DFT results

TiP2O6F2 (space group P-3) / DFT-LDA / bulk modulus K: 44 GPa
monoclinic V$_{2}$Nb$_{2}$CN$_{3}$ (space group #10) / SevenNet-0 (machine-learned potential) / bulk modulus K: 285 GPa
BiSbTe2Cl2 (space group Pm) / rVV10 / bulk modulus K: 27 GPa
tetragonal ordered LiBr$_{0.2}$I$_{0.8}$ (space group #139) / GGA-PBEsol / bulk modulus K: 23 GPa
monoclinic Sr$_{2}$SiGeO$_{6}$ (space group #4) / rigid-ion Morse (force field) / bulk modulus K: 29 GPa
Pd4Mg3In5 (space group P-43m) / GGA-PBEsol / bulk modulus K: 82 GPa
tetragonal ZnRu$_{2}$W (space group #123) / HSE / bulk modulus K: 245 GPa
monoclinic GaAl$_{2}$Zr$_{6}$N$_{3}$ (space group #12) / GGA-PBEsol / bulk modulus K: 148 GPa
rhombohedral RhAlF$_{6}$ (space group #148) / HSE / bulk modulus K: 45 GPa
WNi2Pd2 (space group Cm) / GGA-PBEsol / bulk modulus K: 249 GPa
Zr2Ta2Rh (space group I4/mmm) / GGA-PBEsol / bulk modulus K: 167 GPa
orthorhombic Ru$_{3}$TiTa (space group #63) / GGA-PBEsol / bulk modulus K: 253 GPa
tetragonal ZnHg$_{2}$SeTe$_{2}$ (space group #119) / Stillinger-Weber (force field) / bulk modulus K: 48 GPa
cubic ZrScBa$_{2}$O$_{6}$ (space group #225) / PET-OMAD-S (machine-learned potential) / bulk modulus K: 135 GPa
hexagonal Zn$_{6}$ZrMg$_{2}$ (space group #191) / GGA-PBEsol / bulk modulus K: 80 GPa
La3YAg4Te8 (space group P1) / GGA-PBEsol / bulk modulus K: 42 GPa
ScHf2N3 (space group P-3m1) / PET-MAD-S 1.6 (machine-learned potential) / bulk modulus K: 224 GPa
rhombohedral AgPt$_{3}$Ca$_{2}$ (space group #166) / GGA-PBEsol / bulk modulus K: 128 GPa
tetragonal Zn$_{3}$HfMg$_{2}$ (space group #123) / PET-OMAD-S (machine-learned potential) / bulk modulus K: 70 GPa
cubic RhMnTiGe (space group #216) / HSEsol / bulk modulus K: 244 GPa
orthorhombic Al$_{2}$GaP$_{3}$ (space group #20) / GGA-PBEsol / bulk modulus K: 86 GPa
AgAlGeS4 (space group I-4) / GGA-PBEsol / bulk modulus K: 39 GPa
monoclinic SnCaSr$_{2}$Te$_{4}$ (space group #10) / PET-MAD-S 1.6 (machine-learned potential) / bulk modulus K: 38 GPa
hexagonal Al$_{3}$Li$_{2}$NiY$_{3}$ (space group #189) / GGA-PBEsol / bulk modulus K: 58 GPa